alpha-aluminum oxide, Mg at the Al position complexed with an interstitial H atom, charge -1, spin 1/2, about C3 symmetry, nucleus: Al with 6 O at 1.88 to 1.97 Å and 1 H at 1.91 Å, 1.91 Å from the atom with the most spin by PBEsol on HSE06 geometries (remark: this charge is never the stable one) => ²⁷Al nuclear quadrupole coupling constant (NQCC) 0.54 MHz, Voronoi atomic spin population ρ 0.007 electrons
aluminum nitride, Al vacancy complexed with an interstitial H atom, charge 0, spin 1, about Cs symmetry, nucleus: Al with 4 N at 1.87 to 1.89 Å, 1.87 Å from the atom with the most spin, mean of 2 alike, the lower in isotropic coupling's size of 2 such by r2SCAN on HSE06 geometries => ²⁷Al nuclear quadrupole coupling constant (NQCC) 2.44 MHz, Voronoi atomic spin population ρ -0.003 electrons